DFT results

1. junction between In$_{0.8125}$Ga$_{0.1875}$Sb and In$_{0.625}$Ga$_{0.375}$Sb, (001) orientation, at the in-plane lattice constant of InSb: HSE06 with spin–orbit coupling (remark: a layer has next to no gap) conduction band discontinuity ΔE$_{c}$ (positive if higher in the second layer) -0.048 eV, valence band discontinuity ΔE$_{v}$ (positive if higher in the first layer) -0.053 eV, calculated energy gap of the first layer -0.034 eV, calculated energy gap of the second layer -0.135 eV
2. In0.5Al0.3125Ga0.1875As/Zn0.8125Cd0.1875S0.4375Te0.5625 on InP(110): HSE06 with spin–orbit coupling (remark: this method failed a lab check: barrier for electrons) conduction band discontinuity ΔE$_{c}$ (positive if higher in the second layer) 0.395 eV
3. junction between Si$_{0.59375}$Ge$_{0.40625}$ and Ge, (001) orientation, at the in-plane lattice constant of Ge: HSE06 with spin–orbit coupling conduction band discontinuity ΔE$_{c}$ (positive if higher in the second layer) 0.432 eV, valence band discontinuity ΔE$_{v}$ (positive if higher in the first layer) -0.330 eV, calculated energy gap of the first layer 0.614 eV, calculated energy gap of the second layer 0.716 eV
4. junction between In$_{0.0625}$Ga$_{0.9375}$As and In$_{0.1875}$Al$_{0.8125}$As, (001) orientation, at the in-plane lattice constant of In$_{0.25}$Ga$_{0.75}$As: HSE06 with spin–orbit coupling conduction band discontinuity ΔE$_{c}$ (positive if higher in the second layer) 0.461 eV, valence band discontinuity ΔE$_{v}$ (positive if higher in the first layer) 0.513 eV, calculated energy gap of the first layer 0.973 eV, calculated energy gap of the second layer 1.947 eV
5. junction between InSb and InAs$_{0.375}$Sb$_{0.625}$, (001) orientation, at the in-plane lattice constant of InAs$_{0.375}$Sb$_{0.625}$: HSE06 with spin–orbit coupling (remark: a layer has next to no gap) conduction band discontinuity ΔE$_{c}$ (positive if higher in the second layer) -0.397 eV, valence band discontinuity ΔE$_{v}$ (positive if higher in the first layer) 0.257 eV, calculated energy gap of the first layer 0.113 eV, calculated energy gap of the second layer -0.027 eV
6. junction between InP and InAs$_{0.875}$P$_{0.125}$, (001) orientation, at the in-plane lattice constant of InP: HSE06 with spin–orbit coupling conduction band discontinuity ΔE$_{c}$ (positive if higher in the second layer) -0.408 eV, valence band discontinuity ΔE$_{v}$ (positive if higher in the first layer) -0.529 eV, calculated energy gap of the first layer 1.384 eV, calculated energy gap of the second layer 0.447 eV
7. GaAs0.1875Sb0.8125/In0.6875Al0.3125As on GaSb(001): HSE06 with spin–orbit coupling conduction band discontinuity ΔE$_{c}$ (positive if higher in the second layer) -0.243 eV, valence band discontinuity ΔE$_{v}$ (positive if higher in the first layer) 0.576 eV, calculated energy gap of the first layer 0.371 eV, calculated energy gap of the second layer 0.704 eV
8. junction between β-Al$_{0.75}$Ga$_{1.25}$O$_{3}$ and β-AlGaO$_{3}$, (001) orientation, at the in-plane lattice constant of β-AlGaO$_{3}$: a dielectric-dependent hybrid with spin–orbit coupling conduction band discontinuity ΔE$_{c}$ (positive if higher in the second layer) 0.281 eV, calculated energy gap of the first layer 5.994 eV, calculated energy gap of the second layer 6.349 eV